Simulation summary

- m-phase Hf$_{0.5}$Zr$_{0.5}$O$_2$ (P21/c) with a cerium content of 6.25% of all cations, clamped to the polar phase's (111) plane at +2% biaxial strain, in its own lowest orientation, one quasi-random Hf15Zr15Ce2O64 cell: r²SCAN+rVV10 volume per cation site 34.04 Å³, mean in-plane stress (positive if tensile) -1.8 GPa
- AlH$_3$Br(ads) + TiBr$_3$(ads) → TiHBr$_3$(ads) + AlH$_2$Br(ads) on Al-terminated γ-TiAl(110): harmonic transition-state theory on rev-vdW-DF2 (remark: this method missed its lab check on barriers; a bond is so stretched that an adsorbate may be little more than its pieces; further bonds break past the saddle) log10 of the forward rate constant in s⁻¹ (200 °C, per site at unit coverages) 11.7, log10 of the forward rate constant in s⁻¹ (300 °C, per site at unit coverages) 11.9, log10 of the forward rate constant in s⁻¹ (400 °C, per site at unit coverages) 12.1, log10 of the backward rate constant in s⁻¹ (300 °C, per site at unit coverages) 10.4
- Ru in place of one Al atom 4.7 Å below the Al-terminated θ-CuAl2(001) surface: rev-vdW-DF2 (remark: this method missed its lab check on pure metals) substitution energy (Ru taken from solid Ru, Al returned to solid Al) -0.09 eV
- aqueous cleavage of the Si-O bond of Si(CH3)2(CH2OC(O)(C(CH3)(=CH2)))-OCH3 by OH⁻, 3 further explicit waters, etchant at 1 mol/L, associative path: LC-ωPBE-D3(BJ)/SMD//B3LYP-D4 (remark: this method missed its lab check) Gibbs energy barrier at 25 °C (largest rise from the reactants or any minimum reached first) 61.3 kJ/mol, log10 of the Eyring rate per bond in s⁻¹ (25 °C, 1 mol/L of etchant) 2.1
- perovskite BaTiO3 with 4 Sn for Ti in 8 formula units, one quasi-random cell, stress-free, space group Cc: r²SCAN+rVV10 (remark: not checked against measurements) mean bond length of Ba 2.873 Å, shortest bond of Ba 2.808 Å, effective coordination number of Ba 12.0, largest displacement of Ba from its ideal site 0.07 Å, mean bond length of Ti 1.952 Å, shortest bond of Ti 1.838 Å
- two-atom system of uncharged Sc and Cr in free space, lowest electronic state found, spin-unrestricted: scalar-relativistic r²SCAN expectation value of S² (1.1 Å apart) 0.75, expectation value of S² (1.2 Å apart) 0.75, expectation value of S² (1.3 Å apart) 0.75, expectation value of S² (1.4 Å apart) 3.77, expectation value of S² (1.5 Å apart) 3.79, expectation value of S² (1.6 Å apart) 3.82
- CCHCHCO on Rh(211): RPBE//rev-vdW-DF2 (remark: the same calculation in rev-vdW-DF2 missed its lab check) formation energy (against CH4(g), H2O(g) and H2(g)) 5.87 eV
- m-HfO$_2$, substitutional arsenic on the hafnium site ($\mathrm{As_{Hf}}$), net spin 1 μB at charge 0 and 0 μB at charge -1: HSE06 (remark: one charge is never the lowest (negative U); such values missed their lab check) relaxation energy (charge 0, from the geometry of charge -1) 0.99 eV, Huang Rhys factor (charge 0, from the geometry of charge -1) 23, effective phonon energy (charge 0, along the 0/-1 configuration coordinate) 37 meV, relaxation energy (charge -1, from the geometry of charge 0) 1.22 eV, Huang Rhys factor (charge -1, from the geometry of charge 0) 28, effective phonon energy (charge -1, along the 0/-1 configuration coordinate) 38 meV